We ran DFT (PBEsol) on a neutral Mo vacancy in TaW2MoN4 (space group P3m1) (32-atom cell) and found that its density of states within about 0.4 eV of the Fermi level is 0.519 states/eV per atom.

Experiment gives SiC (P63mc) a formation enthalpy of -66.6 kJ/mol, or -0.345 eV/atom (4H). We ran PET-OMAD-S (machine-learned potential) on 4H-SiC and found that its formation energy is -0.27 eV per atom.

We ran rev-vdW-DF2 on a neutral Nb vacancy (V(Nb)) (site 5 of 5) in niobium molybdenum nitride (Nb7MoN8) (space group Pmm2) (32-atom cell) and found that its density of states within about 0.4 eV of the Fermi level is 0.291 states/eV per atom.

When the (10-10) surface plane of α-NaS (4.4 Å film) is calculated with HSE06@PBE, the electron affinity is 1.94 eV.